formula  symmetry  system  method  result
MoGeSi  Cmmm, No. 65  -  r2SCAN+SOC  calculated band gap 0.0 eV
Fr4CuBr3  Cmmm, No. 65  -  r2SCAN+D3(BJ)  calculated band gap 2.4 eV
MgIn2SnAs4  I-42m, No. 121  -  DFT (LDA)  lowest optical phonon frequency at Γ (imaginary shown as negative) 53.53 cm^-1
SrPt3Si2  P6/mmm, No. 191  keeping the SrPt3Ga2 lattice  DFT-HSE06  calculated band gap 0.0 eV